PBEsol on rescaled r²SCAN geometries gives cleavage through a sheet of Ti on Cu sites in the (100) plane of Cu (space group Fm-3m) (3.92 Ti per nm² or 1 per 4 primitive cells of the plane, neutral cell, cut between atomic planes 1.79 Å apart) (remark: the same calculation in r2SCAN missed its lab check; may be of another magnetic state) a change in relaxed ideal work of fracture per Ti atom (energy at the new surface minus that in the bulk, negative if embrittling) of 0.25 eV and a relative change in relaxed W_sep vs. the pure crystal of 4.3 %.